First-principles data

compound	space group	functional	remark	formation energy per atom [eV per atom]	experiment
Al3GaAs3P	Pmm2, no. 25	PET-MAD-S 1.6 (machine-learned potential)	-	-0.6	-
Ba3SrPt2I2	Pm	PET-MAD-S 1.6 (machine-learned potential)	-	-1.4	-
titanium iridium rhodium antimonide (Ti4IrRh3Sb4)	P-43m, no. 215	LDA	doubtful: it includes the strain energy of another functional's geometry	-0.8	-
rubidium potassium phosphide (RbK2P)	Fm-3m, no. 225	PBEsol	-	-0.2	-
ScInCu2Se3S	P1, no. 1	SevenNet-0 (machine-learned potential)	-	-0.7	-
NbTi2CN2	Imm2, no. 44	PBEsol	-	-1.4	-
In4P2AsSb	I-42m, no. 121	r2SCAN	-	-0.3	-
sodium bromide (NaBr)	P42/mnm, no. 136	r2SCAN	-	-1.8	NaBr (B1, Fm-3m): formation enthalpy -359.8 kJ/mol (298 K)